Calculated properties

Q: What does r2SCAN+rVV10 give for initially bare monoclinic HfO2(-111), after replacing 0.8 O per nm² by 2 F each (1.31 nm² cell) (remark: from a provisional projection)?
A: The initial-state average ICOHP of the back bonds to O left unbroken, for surface Hf that gains 1 added F neighbours is -4.35 eV and the back-bond strength as mean ICOHP after modification, intact Hf–O bonds of surface Hf bonded to 1 added F is -4.48 eV.

Q: What does r2SCAN+rVV10 give for the hydroxylated (111) surface of bixbyite Y$_2$O$_3$ with 3.1 bridging OH groups per nm², following adsorption of 4.1 HF per nm² (1.94 nm² cell) (remark: from a provisional projection)?
A: The initial-state average ICOHP of the back bonds to O left unbroken, for surface Y that gains 1 added F neighbours is -3.49 eV and the back-bond strength as mean ICOHP after modification, intact Y–O bonds of surface Y bonded to 1 added F is -3.23 eV.

Q: What does r2SCAN+rVV10 give for a rearranged model of amorphous Al$_2$O$_3$ with OH termination in which bromine replaces 1.8 OH groups per square nanometer (1.11 nm² cell) (remark: a rebuilt layer, which a real surface needn't reach; from a provisional projection; one patch of a glass that a learned potential made)?
A: The initial-state average ICOHP of the back bonds to O left unbroken, for surface Al that gains 1 added Br neighbours is -5.83 eV and the back-bond strength as mean ICOHP after modification, intact Al–O bonds of surface Al bonded to 1 added Br is -4.98 eV.

Q: What does r2SCAN+rVV10 give for initially bare rutile TiO2(110), after replacing 1.7 O per nm² by 2 Cl each (1.15 nm² cell) (remark: a rebuilt layer, which a real surface needn't reach; from a provisional projection; sensitive to the slab's thickness)?
A: The initial-state average ICOHP of the back bonds to O left unbroken, for surface Ti that gains 1 added Cl neighbours is -4.03 eV and the back-bond strength as mean ICOHP after modification, intact Ti–O bonds of surface Ti bonded to 1 added Cl is -4.26 eV.

Q: What does r2SCAN+rVV10 give for hydroxylated m-ZrO$_2$($\bar{1}$11) (4.5 bridging OH/nm²) after adsorption of 0.8 HF/nm² (1.33 nm² cell) (remark: a rebuilt layer, which a real surface needn't reach; from a provisional projection)?
A: The initial-state average ICOHP of the back bonds to O left unbroken, for surface Zr that gains 1 added F neighbours is -3.87 eV and the back-bond strength as mean ICOHP after modification, intact Zr–O bonds of surface Zr bonded to 1 added F is -3.86 eV.

Task: estimate the r2SCAN+rVV10 result for α-cristobalite SiO2(101) with 4.9 single silanols per nm², after replacing 0.6 OH per nm² by Cl (1.63 nm² cell) (remark: from a provisional projection).
Answer: initial-state average ICOHP of the back bonds to O left unbroken, for surface Si that gains 1 added Cl neighbours -9.00 eV and back-bond strength as mean ICOHP after modification, intact Si–O bonds of surface Si bonded to 1 added Cl -8.97 eV

Task: estimate the r2SCAN+rVV10 result for a rearranged model of amorphous InGaZnO$_4$ with OH termination in which bromine replaces 5.2 OH groups per square nanometer (1.16 nm² cell) (remark: a rebuilt layer, which a real surface needn't reach; from a provisional projection; one patch of a glass that a learned potential made).
Answer: initial-state average ICOHP of the back bonds to O left unbroken, for surface Ga that gains 1 added Br neighbours -5.51 eV and back-bond strength as mean ICOHP after modification, intact Ga–O bonds of surface Ga bonded to 1 added Br -5.60 eV

Task: estimate the r2SCAN+rVV10 result for hydroxylated β-Ga2O3(010), with 5.8 terminal OH and 5.8 bridging OH per nm², after replacing 8.7 OH per nm² by Cl (1.37 nm² cell) (remark: a rebuilt layer, which a real surface needn't reach; from a provisional projection).
Answer: initial-state average ICOHP of the back bonds to O left unbroken, for surface Ga that gains 1 added Cl neighbours -5.40 eV and back-bond strength as mean ICOHP after modification, intact Ga–O bonds of surface Ga bonded to 1 added Cl -5.18 eV

Q: What does r2SCAN+rVV10 give for fluorinated rutile SnO2(110), with 4.7 terminal F and 4.7 bridging F per nm², after adsorbing 6.2 HF per nm² (1.29 nm² cell) (remark: a rebuilt layer, which a real surface needn't reach; from a provisional projection; sensitive to the slab's thickness)?
A: The initial-state average ICOHP of the back bonds to O left unbroken, for surface Sn that gains 1 added F neighbours is -4.37 eV and the back-bond strength as mean ICOHP after modification, intact Sn–O bonds of surface Sn bonded to 1 added F is -4.67 eV.

Task: estimate the r2SCAN+rVV10 result for the originally bare (10$\bar{1}$0) face of wurtzite-type ZnO after uptake of 1.5 HF molecules per square nanometer (1.34 nm² cell) (remark: from a provisional projection).
Answer: initial-state average ICOHP of the back bonds to O left unbroken, for surface Zn that gains 1 added F neighbours -2.41 eV and back-bond strength as mean ICOHP after modification, intact Zn–O bonds of surface Zn bonded to 1 added F -1.87 eV

Q: What does r2SCAN+rVV10 give for TiN(111), with a full layer of O in the places of the next N, after adsorbing 3.2 Cl per nm² (0.93 nm² cell) (remark: a rebuilt layer, which a real surface needn't reach; from a provisional projection)?
A: The avg. ICOHP(Ti–O) before modification (intact back bonds, lifted surface Ti bound to 1 added Cl) is -4.21 eV and the avg. intact Ti-O back-bond ICOHP (after modification, lifted surface Ti bonded to 1 added Cl) is -5.74 eV.

Task: estimate the r2SCAN+rVV10 result for reconstructed hydroxylated hexagonal La$_2$O$_3$(0001) (OH-terminated) with 5.0 OH/nm² replaced by Cl (1.20 nm² cell) (remark: a rebuilt layer, which a real surface needn't reach; from a provisional projection).
Answer: initial-state average ICOHP of the back bonds to O left unbroken, for surface La that gains 2 added Cl neighbours -3.24 eV and back-bond strength as mean ICOHP after modification, intact La–O bonds of surface La bonded to 2 added Cl -3.01 eV